Computed values

Cu2PtAl3 intermetallic (Cmmm) by DFT-HSE06 -> formation energy from the elements -0.52 eV per atom
Ge1 O4 Zr1 (I41md) by DFT-PBEsol -> formation energy from the elements -2.50 eV per atom
Au3Cu2 (Immm) by DFT-PBEsol -> formation energy from the elements -0.04 eV per atom
ordered LaCl1.5I1.5 (P-6) by DFT (LDA) (remark: doubtful: it includes the strain energy of another functional's geometry) -> formation energy from the elements -2.29 eV per atom